crystal  space group  functional  effective electron mass in the b direction [m_0]  effective electron mass in the a direction [m_0]  m_e* along c [m_0]
Cr10SrO15  Cmce  r2SCAN+U  6.9  10  11